Mg3Hf4Zr2 in P-1, at 2 GPa
functional: HISS
computed bandgap: 0.00 eV